Calculated properties

Calculations on the Li–Mn complex (Liᵢ–Mn_Ga) in wurtzite GaN in #186 (charge +1, spin 2, about C1 symmetry, nucleus: Ga with 4 N at 1.93 to 1.99 Å, 3.06 Å from the atom with the most spin) with PBEsol on HSE06 geometries yield a quadrupole coupling eQVzz/h of ⁶⁹Ga of 13.3 MHz and a net spin on the atom (in its Voronoi cell) of 0.010 electrons.
With DD-PBE0 on HSE06 geometries, we obtain for Ga on Si's site next to interstitial F in 4H-SiC in P63mc (4H polytype, charge -1, spin 1/2, on the hexagonal site of Si, about C1 symmetry, nucleus: Ga with 3 C at 1.93 to 2.00 Å and 1 F at 1.95 Å, part of the defect, 2.51 Å from the atom with the most spin) (remark: this charge is never the stable one) a quadrupole coupling eQVzz/h of ⁶⁹Ga of 85.4 MHz and a net spin on the atom (in its Voronoi cell) of 0.045 electrons.
With r2SCAN on HSE06 geometries, we obtain for the Li–Al complex (Li_Zn–Al_Zn) in InGaZnO₄ in #10 (Ga and Zn ordered in rows, charge +1, spin 1/2, about C1 symmetry, nucleus: Ga with 4 O at 1.84 to 1.89 Å, 2.63 Å from the atom with the most spin) a quadrupole coupling eQVzz/h of ⁶⁹Ga of -8.26 MHz and a net spin on the atom (in its Voronoi cell) of -0.005 electrons.
With HSE06 hybrid DFT, we obtain for the Zn–Mg complex (Zn_Ga–Mg_Ga) in β-Ga₂O₃ in #12 (charge -1, spin 1/2, on the Ga site with 4 O at a mean 1.84 Å and the Ga site with 6 O at a mean 2.00 Å, about C1 symmetry, nucleus: Ga with 4 O at 1.83 to 1.86 Å, 3.3 Å from the atom with the most spin) a quadrupole coupling eQVzz/h of ⁶⁹Ga of -18.4 MHz, a field-gradient asymmetry η of 0.51, a net spin on the atom (in its Voronoi cell) of -0.002 electrons, a net s spin on the atom (in its PAW sphere) of -0.001 electrons, a net p spin on the atom (in its PAW sphere) of -0.002 electrons and a net d spin on the atom (in its PAW sphere) of 0.001 electrons.
With PBEsol on HSE06 geometries, we obtain for the Ga–Ga complex (Ga_Mg–Ga_Mg) in MgO in #225 (charge +1, spin 1/2, about C2v symmetry, nucleus: Ga with 6 O at 2.03 to 2.04 Å, part of the defect, 3.07 Å from the atom with the most spin) (remark: this charge is never the stable one) a quadrupole coupling eQVzz/h of ⁶⁹Ga of 2.72 MHz and a net spin on the atom (in its Voronoi cell) of 0.011 electrons.